DFT results

When Al substituting for Si (4-fold site) in Ca2Ir4ZnSi3 (space group P-4m2) (1 in 9) is calculated with DFT-r2SCAN, the density of states within about 0.4 eV of the Fermi level is 0.309 states/eV per atom.

When PtIn2 (space group Fm-3m) is calculated with TPSS, the density of states within about 0.4 eV of the Fermi level is 0.414 states/eV per atom.

When PtNiCu2 (space group P4mm) is calculated with WC, the density of states within about 0.4 eV of the Fermi level is 1.097 states/eV per atom.

We ran DFT-r2SCAN on Ir4Sn3Pb (space group Imm2) and found that its density of states within about 0.4 eV of the Fermi level is 0.416 states/eV per atom and its energy of mixing from IrSn and IrPb in the P63/mmc structure is 2.107 meV/atom.

We ran r2SCAN+SOC on a titanium-for-tungsten substitution in WCo2Al (space group P4/mmm) (1/8 substitution) and found that its density of states within about 0.4 eV of the Fermi level is 0.490 states/eV per atom.

When Hägg carbide χ-Fe5C2 is calculated with DFT-HSE06, the density of states within about 0.4 eV of the Fermi level is 0.273 states/eV per atom, the spin polarisation near the Fermi level is -19.35 % and the largest spin moment on one atom is 2.741 μB.

We ran N12 on FePd8CuNi (space group Cm) and found that its density of states within about 0.4 eV of the Fermi level is 1.206 states/eV per atom, its spin polarisation near the Fermi level is -34.16 % and its largest spin moment on one atom is 3.146 μB.

We ran DFT-r2SCAN on Nb8Mn5Fe3 (space group Pm-3m) and found that its density of states within about 0.4 eV of the Fermi level is 0.598 states/eV per atom, its spin polarisation near the Fermi level is 28.64 %, its largest spin moment on one atom is 1.797 μB and its energy of mixing from NbMn and NbFe in the Pm-3m structure is 16.76 meV/atom.

When Rh7Sn (space group Fm-3m) is calculated with r2SCAN+SOC, the density of states within about 0.4 eV of the Fermi level is 1.046 states/eV per atom.

When a neutral missing platinum atom (site 3 of 4) in Nb2CrPt9 (space group P4/mmm) (24-atom supercell) is calculated with DFT-PBEsol, the density of states within about 0.4 eV of the Fermi level is 0.639 states/eV per atom, the spin polarisation near the Fermi level is 37.76 %, the net spin moment of the cell is 8.299 μB and the largest spin moment on one atom is 3.393 μB.

When PtNi3B2 (space group Fmm2) is calculated with WC, the density of states within about 0.4 eV of the Fermi level is 0.615 states/eV per atom.

We ran TASK on a neutral Se-on-Sc antisite (site 2 of 3) in Sc5Se8 (space group C2/m) (26-atom cell) and found that its density of states within about 0.4 eV of the Fermi level is 0.310 states/eV per atom.